First-principles data

orthorhombic MgSnPSb (space group I2_12_12_1, No. 24) by GGA-PBEsol -> orientationally averaged effective hole mass (harmonic average) 0.144 m_0, Hill-averaged shear modulus GH 19.80 GPa, Young's modulus E in the Hill approximation 52.02 GPa, Poisson's ratio (Voigt–Reuss–Hill average) 0.314, polycrystalline longitudinal elastic wave velocity vl 4.155 km s⁻¹
rhombohedral NaLiSe (space group R-3m, No. 166) by GGA-PBEsol -> orientationally averaged effective hole mass (harmonic average) 0.631 m_0